Relaxed structures from a DFT study of Co substituting for Ti at the coincidence interface of C54 TiSi2(001) with Si-terminated 3C-SiC(111)

They can include metastable forms and reference structures, such as a clean host or a free molecule. Learned potentials proposed many of the starting structures, and made any amorphous part.

A slab (C28CoSi70Ti20, net moment 1 μB), relaxed in r2SCAN with the first 23 atoms held:
119
Lattice="7.1153 4.1324 0 -7.1577 4.1324 0 0 0 36.32" pbc="T T F"
Si 2.013 2.316 14.02
Si -1.06 2.913 13.993
Si 0.956 5.28 13.977
Si -2.12 5.855 14.02
Si -0.066 8.226 14.012
Si -4.133 3.515 14.056
Si 4.022 4.667 14.057
C -3.802 5.279 14.547
C 0.277 1.771 14.618
C -0.731 4.649 14.614
C -2.76 2.281 14.693
C 5.426 3.492 14.686
C 2.333 4.121 14.692
C 1.263 7.054 14.693
Ti -1.344 1.059 16.422
Si 0.933 2.021 16.514
Si -1.376 4.418 16.481
Ti 0.907 5.341 16.52
Si -3.173 2.805 16.6
Si 2.775 3.618 16.587
Si -6.112 3.726 16.58
Si -1.448 6.82 16.588
Ti -3.806 5.271 16.728
Si 2.006 2.318 6.502
Si -1.057 2.916 6.504
Si -4.112 3.499 6.5
Si 4.035 4.677 6.502
Si 0.969 5.273 6.504
Si -2.089 5.854 6.5
Si -0.063 8.226 6.503
C 0.304 1.733 7.103
C -2.753 2.316 7.102
C 5.397 3.494 7.097
C 2.332 4.092 7.099
C -0.728 4.682 7.11
C -3.79 5.271 7.101
C 1.302 7.046 7.101
Si 0.304 1.729 9.001
Si -2.756 2.318 8.999
Si 5.394 3.498 8.995
Si 2.331 4.09 8.997
Si -0.733 4.682 9.002
Si -3.792 5.273 8.999
Si 1.302 7.044 9
C -1.395 1.134 9.616
C 3.695 2.912 9.617
C 0.629 3.503 9.614
C -2.433 4.091 9.619
C -5.487 4.682 9.621
C 2.664 5.857 9.62
C -0.396 6.454 9.614
Si -1.398 1.134 11.506
Si 3.695 2.909 11.511
Si 0.625 3.494 11.5
Si -2.439 4.093 11.511
Si -5.484 4.683 11.516
Si 2.671 5.859 11.511
Si -0.405 6.46 11.501
C 1.986 2.336 12.121
C -1.083 2.905 12.113
C -4.131 3.482 12.143
C 0.964 5.272 12.117
C -2.089 5.87 12.121
C -0.07 8.229 12.126
C 4.029 4.672 12.152
Ti -0.229 3.203 18.561
Si -0.166 0.466 18.717
Si -2.61 1.714 18.681
Ti -4.9 3.178 18.682
Ti 4.455 3.221 18.681
Si 2.185 4.677 18.693
Si -0.288 5.942 18.738
Si 2.101 1.774 18.828
Si -2.561 4.63 18.83
Si -0.263 1.814 20.805
Ti -2.6 3.167 20.85
Ti 2.149 3.232 20.849
Si -0.195 4.582 20.808
Si -4.969 4.566 20.865
Si 4.582 4.584 20.867
Si 2.089 5.946 20.86
Si -2.634 5.97 20.865
Ti -0.246 7.335 20.863
Ti 0.97 1.137 22.972
Si -1.364 2.539 22.978
Si 3.364 2.521 22.97
Si -3.823 3.861 22.989
Si 0.922 3.874 22.969
Si 5.69 3.871 22.985
Ti -1.417 5.258 22.973
Ti 3.335 5.273 22.993
Si 0.99 6.665 22.98
Ti -1.402 1.128 25.104
Si 0.97 2.553 25.083
Si -6.189 3.852 25.117
Si -1.476 3.859 25.117
Si 3.32 3.859 25.088
Ti -3.777 5.271 25.105
Ti 0.926 5.272 25.11
Si -1.386 6.658 25.117
Si -3.749 2.535 25.155
Si -0.099 0.557 27.183
Si 2.068 1.763 27.188
Ti 4.451 3.115 27.22
Si 2.15 4.603 27.186
Si -2.605 1.685 27.294
Ti -0.255 3.191 27.264
Si -2.592 4.575 27.313
Si -0.294 5.918 27.277
Ti -4.938 3.191 27.357
Co 2.101 3.188 28.941
Si 0.315 7.488 29.17
Si -4.164 5.051 29.257
Ti -2.393 2.989 29.418
Si 2.316 5.578 29.367
Ti -1.721 5.964 29.435
Si 0.028 1.812 29.484
Si 4.538 4.45 29.479
Si 0.115 4.188 29.763

A slab (C28CoSi70Ti20, net moment 1 μB), relaxed in r2SCAN with the first 23 atoms held:
119
Lattice="7.1153 4.1324 0 -7.1577 4.1324 0 0 0 36.32" pbc="T T F"
Si 2.013 2.316 14.02
Si -1.06 2.913 13.993
Si 0.956 5.28 13.977
Si -2.12 5.855 14.02
Si -0.066 8.226 14.012
Si -4.133 3.515 14.056
Si 4.022 4.667 14.057
C -3.802 5.279 14.547
C 0.277 1.771 14.618
C -0.731 4.649 14.614
C -2.76 2.281 14.693
C 5.426 3.492 14.686
C 2.333 4.121 14.692
C 1.263 7.054 14.693
Ti -1.344 1.059 16.422
Si 0.933 2.021 16.514
Si -1.376 4.418 16.481
Ti 0.907 5.341 16.52
Si -3.173 2.805 16.6
Si 2.775 3.618 16.587
Si -6.112 3.726 16.58
Si -1.448 6.82 16.588
Ti -3.806 5.271 16.728
Si 2.006 2.318 6.502
Si -1.057 2.916 6.504
Si -4.112 3.499 6.5
Si 4.035 4.677 6.501
Si 0.969 5.273 6.504
Si -2.089 5.854 6.5
Si -0.063 8.226 6.503
C 0.304 1.733 7.103
C -2.753 2.316 7.102
C 5.397 3.494 7.097
C 2.332 4.092 7.099
C -0.728 4.682 7.11
C -3.79 5.271 7.101
C 1.302 7.046 7.101
Si 0.304 1.729 9.001
Si -2.756 2.318 8.999
Si 5.394 3.498 8.995
Si 2.331 4.09 8.997
Si -0.733 4.682 9.002
Si -3.791 5.273 8.999
Si 1.302 7.044 9
C -1.395 1.134 9.616
C 3.695 2.912 9.617
C 0.629 3.503 9.614
C -2.433 4.091 9.619
C -5.487 4.682 9.621
C 2.664 5.857 9.62
C -0.396 6.454 9.614
Si -1.398 1.135 11.506
Si 3.695 2.909 11.511
Si 0.625 3.494 11.5
Si -2.439 4.093 11.511
Si -5.484 4.684 11.516
Si 2.671 5.859 11.511
Si -0.405 6.46 11.501
C 1.986 2.336 12.121
C -1.083 2.905 12.113
C -4.131 3.482 12.143
C 0.964 5.272 12.117
C -2.089 5.87 12.121
C -0.07 8.229 12.126
C 4.029 4.672 12.152
Ti -0.23 3.203 18.561
Si -0.167 0.465 18.717
Si -2.612 1.711 18.679
Ti -4.9 3.178 18.684
Ti 4.455 3.221 18.678
Si 2.185 4.675 18.695
Si -0.289 5.942 18.738
Si 2.101 1.777 18.829
Si -2.562 4.634 18.831
Si -0.262 1.815 20.803
Ti -2.599 3.166 20.846
Si -0.195 4.582 20.811
Ti 2.147 3.232 20.855
Si -4.969 4.564 20.863
Si 4.582 4.582 20.863
Si 2.09 5.943 20.86
Si -2.637 5.972 20.866
Ti -0.245 7.334 20.864
Ti 0.971 1.138 22.966
Si -1.365 2.542 22.974
Si 3.366 2.53 22.974
Si -3.818 3.865 22.978
Si 0.917 3.872 22.984
Si 5.687 3.87 22.983
Ti -1.419 5.262 22.976
Ti 3.336 5.271 22.991
Si 0.988 6.655 22.984
Ti -1.403 1.131 25.101
Si -3.761 2.538 25.134
Si 1.005 2.536 25.092
Si -6.212 3.852 25.092
Si -1.475 3.862 25.113
Si 3.315 3.87 25.11
Ti -3.799 5.272 25.094
Ti 0.936 5.269 25.133
Si -1.388 6.659 25.131
Si -0.085 0.625 27.194
Ti -0.212 3.207 27.244
Ti 4.496 3.169 27.238
Si 2.14 4.547 27.234
Si -2.589 1.722 27.265
Si 2.145 1.784 27.254
Ti -5.001 3.207 27.299
Si -2.597 4.637 27.257
Si -0.342 5.86 27.289
Co -2.522 3.153 28.947
Si 0.142 7.418 29.085
Si 2.71 5.787 29.24
Si -4.192 4.781 29.317
Ti 2.18 3.183 29.407
Si -0.383 1.8 29.457
Ti -1.905 5.945 29.484
Si 4.749 4.432 29.562
Si -0.182 4.173 29.734

A slab (C28CoSi70Ti20, net moment 7 μB), relaxed in r2SCAN with the first 23 atoms held:
119
Lattice="7.1153 4.1324 0 -7.1577 4.1324 0 0 0 36.32" pbc="T T F"
Si 2.013 2.316 14.02
Si -1.06 2.913 13.993
Si 0.956 5.28 13.977
Si -2.12 5.855 14.02
Si -0.066 8.226 14.012
Si -4.133 3.515 14.056
Si 4.022 4.667 14.057
C -3.802 5.279 14.547
C 0.277 1.771 14.618
C -0.731 4.649 14.614
C -2.76 2.281 14.693
C 5.426 3.492 14.686
C 2.333 4.121 14.692
C 1.263 7.054 14.693
Ti -1.344 1.059 16.422
Si 0.933 2.021 16.514
Si -1.376 4.418 16.481
Ti 0.907 5.341 16.52
Si -3.173 2.805 16.6
Si 2.775 3.618 16.587
Si -6.112 3.726 16.58
Si -1.448 6.82 16.588
Ti -3.806 5.271 16.728
Si 2.005 2.319 6.498
Si -1.055 2.909 6.499
Si -4.116 3.5 6.498
Si 4.033 4.681 6.498
Si 0.972 5.271 6.499
Si -2.091 5.861 6.495
Si -0.061 8.222 6.5
C 0.308 1.728 7.106
C -2.754 2.319 7.103
C 5.396 3.499 7.101
C 2.334 4.09 7.103
C -0.729 4.681 7.101
C -3.789 5.272 7.103
C 1.302 7.042 7.105
Si 0.305 1.727 9.002
Si -2.756 2.319 9
Si 5.393 3.499 8.996
Si 2.332 4.089 8.999
Si -0.733 4.682 8.997
Si -3.791 5.272 8.999
Si 1.302 7.042 9.002
C -1.395 1.135 9.617
C 3.696 2.911 9.618
C 0.629 3.503 9.613
C -2.432 4.092 9.618
C -5.486 4.681 9.623
C 2.664 5.856 9.621
C -0.397 6.454 9.614
Si -1.398 1.135 11.507
Si 3.695 2.909 11.511
Si 0.625 3.494 11.499
Si -2.438 4.093 11.511
Si -5.484 4.683 11.517
Si 2.671 5.859 11.512
Si -0.405 6.46 11.5
C 1.986 2.336 12.121
C -1.083 2.905 12.113
C -4.131 3.482 12.143
C 0.964 5.272 12.117
C -2.089 5.869 12.121
C -0.07 8.229 12.125
C 4.029 4.672 12.152
Ti -0.233 3.2 18.559
Si -0.17 0.463 18.716
Si -2.614 1.71 18.68
Ti -4.901 3.176 18.685
Ti 4.451 3.219 18.677
Si 2.182 4.673 18.695
Si -0.29 5.939 18.738
Si 2.097 1.775 18.827
Si -2.563 4.631 18.83
Si -0.266 1.808 20.803
Ti -2.605 3.165 20.846
Si -0.198 4.58 20.807
Ti 2.143 3.228 20.853
Si -4.978 4.566 20.867
Si 4.575 4.583 20.864
Si 2.086 5.942 20.864
Si -2.647 5.968 20.866
Ti -0.252 7.332 20.861
Ti 0.962 1.135 22.977
Si -1.375 2.528 22.972
Si 3.361 2.531 22.982
Si -3.822 3.866 22.981
Si 0.907 3.856 22.973
Si 5.677 3.863 22.978
Ti -1.428 5.256 22.97
Ti 3.326 5.258 23
Si 0.977 6.662 22.98
Ti -1.407 1.127 25.092
Si -3.78 2.529 25.129
Si 0.991 2.544 25.118
Si -6.216 3.855 25.114
Si -1.429 3.855 25.103
Si 3.302 3.856 25.14
Ti -3.811 5.271 25.102
Ti 0.955 5.255 25.097
Si -1.427 6.656 25.114
Si -0.28 5.9 27.14
Si -0.132 0.541 27.215
Si -2.609 1.787 27.201
Si -2.639 4.477 27.179
Si 2.07 1.781 27.265
Ti 4.505 3.104 27.332
Ti -4.992 3.24 27.33
Ti -0.244 3.173 27.332
Si 2.107 4.604 27.268
Co -1.549 5.434 28.881
Si -0.202 7.32 29.112
Si -3.904 5.169 29.24
Si 4.487 4.701 29.289
Ti -2.532 3.065 29.373
Ti 2.157 3.269 29.406
Si 2.171 5.853 29.364
Si -0.2 1.72 29.54
Si -0.129 4.099 29.869

A slab (C28CoSi70Ti20, net moment 7 μB), relaxed in r2SCAN with the first 23 atoms held:
119
Lattice="7.1153 4.1324 0 -7.1577 4.1324 0 0 0 36.32" pbc="T T F"
Si 2.013 2.316 14.02
Si -1.06 2.913 13.993
Si 0.956 5.28 13.977
Si -2.12 5.855 14.02
Si -0.066 8.226 14.012
Si -4.133 3.515 14.056
Si 4.022 4.667 14.057
C -3.802 5.279 14.547
C 0.277 1.771 14.618
C -0.731 4.649 14.614
C -2.76 2.281 14.693
C 5.426 3.492 14.686
C 2.333 4.121 14.692
C 1.263 7.054 14.693
Ti -1.344 1.059 16.422
Si 0.933 2.021 16.514
Si -1.376 4.418 16.481
Ti 0.907 5.341 16.52
Si -3.173 2.805 16.6
Si 2.775 3.618 16.587
Si -6.112 3.726 16.58
Si -1.448 6.82 16.588
Ti -3.806 5.271 16.728
Si 2.005 2.319 6.497
Si -1.055 2.908 6.499
Si -4.116 3.5 6.497
Si 4.033 4.68 6.497
Si 0.972 5.271 6.499
Si -2.091 5.861 6.495
Si -0.061 8.222 6.499
C 0.308 1.728 7.106
C -2.754 2.319 7.103
C 5.396 3.499 7.1
C 2.334 4.09 7.102
C -0.729 4.681 7.101
C -3.789 5.272 7.103
C 1.302 7.042 7.105
Si 0.305 1.727 9.002
Si -2.756 2.319 8.999
Si 5.393 3.499 8.996
Si 2.332 4.089 8.999
Si -0.733 4.682 8.997
Si -3.791 5.272 8.999
Si 1.302 7.042 9.002
C -1.395 1.135 9.617
C 3.696 2.911 9.618
C 0.629 3.503 9.613
C -2.432 4.092 9.618
C -5.486 4.681 9.623
C 2.664 5.856 9.621
C -0.397 6.453 9.613
Si -1.398 1.135 11.507
Si 3.695 2.909 11.511
Si 0.625 3.494 11.499
Si -2.438 4.093 11.511
Si -5.484 4.683 11.517
Si 2.671 5.859 11.512
Si -0.405 6.46 11.5
C 1.986 2.336 12.121
C -1.083 2.905 12.113
C -4.13 3.482 12.143
C 0.964 5.272 12.117
C -2.089 5.869 12.121
C -0.07 8.229 12.125
C 4.029 4.672 12.152
Ti -0.231 3.203 18.561
Si -0.167 0.465 18.717
Si -2.612 1.711 18.679
Ti -4.9 3.178 18.684
Ti 4.455 3.221 18.678
Si 2.185 4.675 18.695
Si -0.289 5.942 18.738
Si 2.101 1.777 18.829
Si -2.562 4.634 18.831
Si -0.263 1.815 20.804
Ti -2.6 3.166 20.846
Si -0.195 4.583 20.811
Ti 2.146 3.232 20.856
Si -4.97 4.564 20.863
Si 4.581 4.582 20.863
Si 2.089 5.943 20.86
Si -2.637 5.972 20.867
Ti -0.246 7.334 20.864
Ti 0.97 1.138 22.966
Si -1.366 2.542 22.974
Si 3.365 2.53 22.975
Si -3.819 3.865 22.979
Si 0.916 3.872 22.985
Si 5.686 3.87 22.983
Ti -1.42 5.262 22.976
Ti 3.335 5.27 22.991
Si 0.987 6.655 22.985
Ti -1.404 1.131 25.101
Si -3.762 2.538 25.134
Si 1.004 2.536 25.092
Si -6.213 3.853 25.092
Si -1.476 3.862 25.114
Si 3.314 3.869 25.11
Ti -3.8 5.272 25.095
Ti 0.935 5.269 25.133
Si -1.389 6.659 25.13
Si -0.087 0.625 27.195
Ti -0.213 3.207 27.244
Ti 4.496 3.17 27.238
Si 2.139 4.548 27.235
Si -2.591 1.721 27.266
Si 2.145 1.785 27.256
Ti -5.002 3.208 27.299
Si -2.598 4.637 27.26
Si -0.344 5.861 27.289
Co -2.526 3.15 28.949
Si 0.143 7.417 29.087
Si 2.699 5.79 29.243
Si -4.194 4.781 29.319
Ti 2.175 3.185 29.409
Si -0.373 1.802 29.459
Ti -1.909 5.952 29.486
Si 4.748 4.445 29.553
Si -0.189 4.177 29.733
